Simulation summary

glassy AlN, reaction Al-N + NH3 → Al-NH2 + H-N of one molecule with one Al-N bond, search over bonds of this kind, lowest result; PBE0-D3(BJ) on r2SCAN+rVV10 geometries (remark: barely checked against measurements; a learned potential made the glass; probably about 0.2 eV too low, to judge by coupled cluster on molecules; the search is unsure in glasses with a metal; the molecule may have easier ways to react; the attacked bond doesn't fully break); relative TS energy ΔETS (w.r.t. the gas-phase reactant and guest-free glass) -0.19 eV
glassy SiO2, reaction Si-O + CH3OH → Si-OCH3 + H-O of one molecule with one Si-O bond, one scissile bond of 1.64 Å selected for a low-lying transition state, with 4 O around the target Si and 2 Si around the leaving O, whose other bond is at 128° to it; rev-vdW-DF2 on r2SCAN+rVV10 geometries (remark: barely checked against measurements; a learned potential made the glass; probably about 0.2 eV too low, to judge by coupled cluster on molecules); relative TS energy ΔETS (w.r.t. the gas-phase reactant and guest-free glass) 0.26 eV; activation energy relative to the molecule's lowest-energy state next to the bond 0.44 eV
bare Mo(110) slab, reaction MoO2(acac)2 → MoO(acac)2* + O* (MoO2(acac)2 = bis(acetylacetonato)dioxomolybdenum) at a full inhibitor layer of bis(dimethylamino)dimethylsilane (bound by SiMe2(NMe2)2 → SiC6H17N2* + ½ H2; 2.0 per nm²), slab cell with a surface area of 1.54 nm²; r2SCAN+rVV10 (remark: not checked against measurements; from a constrained structure, not a true saddle; the inhibitors move aside, over an unknown barrier; the top may be a constrained point on the way into the layer); ETS relative to the separated reactants -0.10 eV; ΔETS, inhibited minus uninhibited surface, each at its best site 6.25 eV
a-SiC:H with 42 at.% H (modeled as Si40C44H60), reaction Si-CH3 + NH3 → Si-NH2 + CH4 of one molecule with one Si-CH3 bond, search over bonds of this kind, lowest result; PBE0-D3(BJ) on r2SCAN+rVV10 geometries (remark: barely checked against measurements; the glass is a bond-switching model; probably about 0.2 eV too low, to judge by coupled cluster on molecules); relative TS energy ΔETS (w.r.t. the gas-phase reactant and guest-free glass) 1.78 eV
amorphous Si3N4 with 4.3 NH2 and 4.3 NH per nm², reaction [C2F3O2]* + Mo(CO)6 → [C2F3O2]Mo(CO)5* + CO at a full inhibitor layer of CF3COOH (bound by CF3COOH + NH2* → C2O2F3* + NH3; 3.4 per nm²), less one molecule per cell,, 1.16 nm² cell; r2SCAN+rVV10 (remark: not checked against measurements; its edge-sharing tetrahedra may be unusually reactive; one patch of a glass that a learned potential made; the slab has a lower form); ETS relative to the separated reactants 0.78 eV; reaction barrier from the adsorbed state 1.47 eV; reaction energy before product desorption, relative to the separated reactants 0.31 eV; net reaction energy with reactants and products at infinite separation 0.55 eV
amorphous SiO_x (x = 1.75) in a supercell of composition Si40O70, reaction Si-Si + H2O → Si-OH + H-Si of one molecule with one Si-Si bond, at one 2.32 Å bond picked for a low transition state and as typical, with the attacked Si bonded to 3 O and 1 Si, and the leaving Si to 3 O and 1 Si at angles of 103°, 111° and 119° to the bond; PBE0-D3(BJ) on r2SCAN+rVV10 geometries (remark: barely checked against measurements; the glass is a bond-switching model; other bonds change too; probably about 0.2 eV too low, to judge by coupled cluster on molecules); relative TS energy ΔETS (w.r.t. the gas-phase reactant and guest-free glass) 1.74 eV; activation energy relative to the molecule's lowest-energy state next to the bond 2.16 eV
amorphous Al2O3 with 7.2 OH/nm², reaction O-H* + MoCl5 → O-MoCl4* + HCl at a full inhibitor layer of trichloro(propyl)silane (bound by Si(nPr)Cl3 + H* → SiC3H7Cl2* + HCl; 2.7 per nm²), slab cell with a surface area of 1.11 nm²; HSE06-D3(BJ)//r2SCAN+rVV10 (remark: not checked against measurements; one patch of a glass that a learned potential made; the slab has a lower form); ETS relative to the separated reactants 0.37 eV; reaction barrier from the adsorbed state 1.42 eV; ΔETS, inhibited minus uninhibited surface, each at its best site 1.82 eV; reaction energy before product desorption, relative to the separated reactants -0.23 eV; net reaction energy with reactants and products at infinite separation -0.64 eV
amorphous HfO2 with 6.7 OH/nm², reaction O-H* + MoCl5 → O-MoCl4* + HCl at a full inhibitor layer of butylphosphonic acid (bound by BuPO3H2 + OH* → PC4H10O3* + H2O; 3.3 per nm²), less one molecule per cell,, slab cell with a surface area of 1.19 nm²; HSE06-D3(BJ)//r2SCAN+rVV10 (remark: not checked against measurements; from a constrained structure, not a true saddle; one patch of a glass that a learned potential made); ETS relative to the separated reactants -1.07 eV; reaction barrier from the adsorbed state 0.46 eV; ΔETS, inhibited minus uninhibited surface, each at its best site 1.29 eV
bare Cu(111), reaction [C5H7N2]* + Ru(tmm)(CO)3 → [C5H7N2]Ru(tmm)(CO)2* + CO (Ru(tmm)(CO)3 = tricarbonyl(trimethylenemethane)ruthenium) at a full inhibitor layer of 1,3-dimethylimidazol-2-ylidene (bound by IMe → C5H7N2* + ½ H2; 3.4 per nm²), less one molecule per cell,, 1.48 nm² cell; r2SCAN+rVV10 (remark: not checked against measurements; from a constrained structure, not a true saddle); ETS relative to the separated reactants 2.67 eV; reaction barrier from the adsorbed state 3.25 eV
amorphous InGaZnO4 with 6.9 OH/nm², reaction O-H* + Ru(EtCp)2 → O-Ru(EtCp)* + EtCpH (Ru(EtCp)2 = bis(ethylcyclopentadienyl)ruthenium) at a full inhibitor layer of (dimethylamino)trimethylsilane (bound by SiMe3(NMe2) + H* → SiC3H9* + C2H7N; 3.4 per nm²), less one molecule per cell,, slab cell with a surface area of 1.16 nm²; HSE06-D3(BJ)//r2SCAN+rVV10 (remark: not checked against measurements; one patch of a glass that a learned potential made; the slab has a lower form); ETS relative to the separated reactants 3.62 eV; reaction barrier from the adsorbed state 4.42 eV; ΔETS, inhibited minus uninhibited surface, each at its best site 2.90 eV; reaction energy before product desorption, relative to the separated reactants 2.85 eV; net reaction energy with reactants and products at infinite separation 2.59 eV
bare Ru(0001), reaction [CHO2]* + HfCl4 → Cl* + [CHO2]HfCl3* at a full inhibitor layer of HCOOH (bound by HCOOH → CHO2* + ½ H2; 7.6 per nm²), 1.57 nm² cell; r2SCAN+rVV10 (remark: not checked against measurements; the top may be a constrained point on the way into the layer); ETS relative to the separated reactants -0.40 eV
amorphous phosphosilicate with a 1:8 phosphorus-to-silicon atom ratio (represented by Si32P4O74), reaction Si-O + H2 → Si-H + H-O of one molecule with one Si-O bond, one scissile bond of 1.63 Å selected for a low-lying transition state, with 4 O around the target Si and 2 Si around the leaving O, whose other bond is at 132° to it; r2SCAN on r2SCAN+rVV10 geometries (remark: barely checked against measurements; the glass is a bond-switching model; probably about 0.2 eV too low, to judge by coupled cluster on molecules); relative TS energy ΔETS (w.r.t. the gas-phase reactant and guest-free glass) 2.20 eV; activation energy relative to the molecule's lowest-energy state next to the bond 2.25 eV
monoclinic ZrO2(-111), hydroxylated (4.5 bridging OH per nm²), reaction O-[C4H12NSi]* + Hf(NMe2)4 → O-Hf(NMe2)3* + [C4H12NSi]NMe2* (Hf(NMe2)4 = tetrakis(dimethylamido)hafnium) at a full inhibitor layer of bis(dimethylamino)dimethylsilane (bound by SiMe2(NMe2)2 + H* → SiC4H12N* + C2H7N; 2.3 per nm²), slab cell with a surface area of 1.33 nm²; optB88-vdW//r2SCAN+rVV10 (remark: not checked against measurements; from a constrained structure, not a true saddle; the reference layer relaxed to a lower form); ETS relative to the separated reactants 3.20 eV; reaction barrier from the adsorbed state 3.97 eV
Si(111) covered by 1 ML H (one per top Si atom), etch step (*Si)GeBr3 + H(g) → *Si• + GeHBr3(g) (H• breaking the last Ge-Si back bond, from the Ge side), A = 1.15 nm² per surface cell; rev-vdW-DF2//r2SCAN+rVV10 (remark: r2SCAN+rVV10 missed its lab check on barriers; semilocal DFT tends to lower or remove radicals' barriers; the saddle covers only a later part of the step); transition state energy with respect to the separated reactants -0.37 eV
amorphous Ta2O5 with 4.7 OH/nm², reaction [C5H13O2Si]* + Ru(tmm)(CO)3 → [C5H13O2Si]Ru(tmm)(CO)2* + CO (Ru(tmm)(CO)3 = tricarbonyl(trimethylenemethane)ruthenium) at a full inhibitor layer of trimethoxy(propyl)silane (bound by Si(nPr)(OMe)3 + H* → SiC5H13O2* + CH4O; 1.6 per nm²), slab cell with a surface area of 1.27 nm²; r2SCAN+rVV10 (remark: not checked against measurements; an unconfirmed saddle; one patch of a glass that a learned potential made; the slab has a lower form); ETS relative to the separated reactants 1.21 eV; reaction barrier from the adsorbed state 1.91 eV
glassy Zn2SiO4, reaction Si-O + H2O → Si-OH + H-O of one molecule with one Si-O bond, one typical bond, r(Si–O) = 1.66 Å, CN(attacked Si) = 4 O, CN(leaving O) = 2 Si + 1 Zn, θ at O = 120°, 121° relative to the bond; r2SCAN on r2SCAN+rVV10 geometries (remark: barely checked against measurements; a learned potential made the glass; other bonds change too; probably about 0.2 eV too low, to judge by coupled cluster on molecules; the search is unsure in glasses with a metal; the highest of 2 saddles; includes a lasting rearrangement of the glass); relative TS energy ΔETS (w.r.t. the gas-phase reactant and guest-free glass) 1.68 eV